Simulation summary

At the vdW-DF-cx level, Mo$_3$W$_2$Nb$_2$ in C2/m, monoclinic shows a density of states within about 0.2 eV of the Fermi level of 0.505 states/eV per atom.